Simulation summary

C₁₀H₂₀N₄O₄S (No. 2) by r²SCAN+rVV10 => bulk modulus 22 GPa
CaMg₄Si₃ (No. 123) by r2SCAN => bulk modulus 59 GPa
LiSmCu₂P₂ (No. 164) by r2SCAN => bulk modulus 97 GPa
Mg2AuSn (P4/mmm) by r2SCAN => bulk modulus 61 GPa